Simulation summary

At the DFT-r2SCAN level, AgCuMgSc (F4̄3m, #216) shows an interband ε_2 at 3 eV of 8.0 and an interband ε_2 at 5 eV of 8.8.